Simulation summary

gas-phase dissociative ionization e⁻ + SeMeBr → SeMe⁺ + Br + 2 e⁻ by PBE0-D3(BJ)//ωB97X-D3(BJ) (remark: not checked against measurements) => thermochemical threshold at 0 K 11.04 eV
electron-impact polar dissociation of Au(N2) gas to Au⁻ + N2⁺ by CCSD(T)//ωB97X-D3(BJ) (remark: not checked against measurements) => thermochemical threshold at 0 K 13.29 eV
the gas-phase dissociative ionization e⁻ + CuCp(C2H4) → CuCp + C2H4⁺ + 2 e⁻ by r2SCAN-D4//ωB97X-D3(BJ) (remark: not checked against measurements) => thermochemical threshold at 0 K 12.41 eV
the gas-phase dissociative electron attachment e⁻ + Mo(PF3)4 → Mo(PF3)3 + PF3⁻ by r2SCAN-D4//ωB97X-D3(BJ) (remark: not checked against measurements) => thermochemical threshold at 0 K 1.73 eV
gas-phase dissociative ionization e⁻ + GeHMe2 → GeHMe⁺ + CH3 + 2 e⁻ by r2SCAN-D4//ωB97X-D3(BJ) (remark: not checked against measurements) => thermochemical threshold at 0 K 10.40 eV
the gas-phase dissociative ionization e⁻ + SnH3(SH) → SnH3⁺ + SH + 2 e⁻ by ωB97M-V//ωB97X-D3(BJ) (remark: not checked against measurements) => thermochemical threshold at 0 K 10.66 eV
gas-phase dissociative ionization e⁻ + MoEtCl4 → MoEtCl3⁺ (rearranged) + Cl + 2 e⁻ by PBE0-D3(BJ)//ωB97X-D3(BJ) (remark: not checked against measurements) => thermochemical threshold at 0 K 10.26 eV
dissociative attachment of a free electron to GeCl3(NSi2H6) (gas phase, products GeCl2(NSi2H6)⁻ and Cl) by ωB97M-V//ωB97X-D3(BJ) (remark: not checked against measurements) => thermochemical threshold at 0 K 0.26 eV
gas-phase dissociative electron attachment e⁻ + InMe3(PH3) → InMe2(PH3) + CH3⁻ by PBE0-D3(BJ)//ωB97X-D3(BJ) (remark: not checked against measurements) => thermochemical threshold at 0 K 2.73 eV
gas-phase ion-pair formation e⁻ + YH(OMe)2 → Y(OMe)2⁺ + H⁻ + e⁻ by ωB97M-V//ωB97X-D3(BJ) (remark: not checked against measurements) => thermochemical threshold at 0 K 7.68 eV
electron-impact dissociative attachment of MoOBr3 gas forming MoBr3 and O⁻ by B2GP-PLYP-D3(BJ)//ωB97X-D3(BJ) (remark: not checked against measurements) => thermochemical threshold at 0 K 5.06 eV
gas-phase ion-pair formation e⁻ + THF → C4H7O⁺ (SMILES [CH]1CCCO1) + H⁻ + e⁻, parent molecule: tetrahydrofuran by PBE0-D3(BJ)//ωB97X-D3(BJ) (remark: not checked against measurements) => thermochemical threshold at 0 K 9.45 eV
the gas-phase dissociative ionization e⁻ + Te(CF3)Cl → Te(CF3) + Cl⁺ + 2 e⁻ by r2SCAN-D4//ωB97X-D3(BJ) (remark: not checked against measurements) => thermochemical threshold at 0 K 15.61 eV
gas-phase dissociative ionization e⁻ + AlMe(SH) → AlMe + SH⁺ + 2 e⁻ by PBE0-D3(BJ)//ωB97X-D3(BJ) (remark: not checked against measurements) => thermochemical threshold at 0 K 13.06 eV
gas-phase dissociative ionization e⁻ + InF3(py) → InF2(py)⁺ + F + 2 e⁻, py: pyridine by r2SCAN-D4//ωB97X-D3(BJ) (remark: not checked against measurements) => thermochemical threshold at 0 K 11.69 eV
gas-phase dissociative ionization e⁻ + GeH2(vinyl) → GeH(vinyl)⁺ (rearranged) + H + 2 e⁻ by PBE0-D3(BJ)//ωB97X-D3(BJ) (remark: not checked against measurements) => thermochemical threshold at 0 K 9.51 eV
gas-phase dissociative ionization e⁻ + SiH2(NMe3) → SiH(NMe3)⁺ + H + 2 e⁻ by r2SCAN-D4//ωB97X-D3(BJ) (remark: not checked against measurements) => thermochemical threshold at 0 K 9.33 eV
gas-phase dissociative ionization e⁻ + Hf(OMe)4(CO) → Hf(OMe)4 + CO⁺ + 2 e⁻ by r2SCAN-D4//ωB97X-D3(BJ) (remark: not checked against measurements) => thermochemical threshold at 0 K 13.95 eV
the gas-phase ion-pair formation e⁻ + Si(NEt2)(OMe)3 → Si(OMe)3⁻ + NEt2⁺ (rearranged) + e⁻ by B2GP-PLYP-D3(BJ)//ωB97X-D3(BJ) (remark: not checked against measurements) => thermochemical threshold at 0 K 8.11 eV
dissociative electron ionisation of isolated SiF(NH2)2 (products: SiF(NH2), NH2⁺, 2 e⁻) by r2SCAN-D4//ωB97X-D3(BJ) (remark: not checked against measurements) => thermochemical threshold at 0 K 13.71 eV
I⁻ formation from gas-phase CuI by electron attachment with loss of atomic Cu by PBE0-D3(BJ)//ωB97X-D3(BJ) (remark: not checked against measurements) => thermochemical threshold at 0 K -0.22 eV
the gas-phase ion-pair formation e⁻ + SiH2MeCl → SiH2Me⁺ + Cl⁻ + e⁻ by CCSD(T)//ωB97X-D3(BJ) (remark: not checked against measurements) => thermochemical threshold at 0 K 8.61 eV
the gas-phase dissociative ionization e⁻ + RuCl2(OH) → RuCl2⁺ + OH + 2 e⁻ by ωB97M-V//ωB97X-D3(BJ) (remark: not checked against measurements; a ground state's spin is unsure) => thermochemical threshold at 0 K 12.18 eV
gas-phase dissociative ionization e⁻ + GeEt4 → GeEt3 + C2H5⁺ + 2 e⁻ by PBE0-D3(BJ)//ωB97X-D3(BJ) (remark: not checked against measurements) => thermochemical threshold at 0 K 11.31 eV